Computed values

We ran r²SCAN+D3(BJ) on the (001) surface of CaIn2Ir4Ge4 (I-42m) (13.1 Å film) and found that its work function Φ is 5.01 eV.